First-principles data

- GdMoO$_5$ [P2$_1$/c]: r²SCAN bulk modulus 72 GPa
- Ta2N [Pnnm], no spin: r²SCAN formation energy -1.00 eV per atom [lab value: Ta2N (hexagonal L'3, P63/mmc): formation enthalpy -64.7 kcal/mol, or -0.935 eV/atom (298 K)]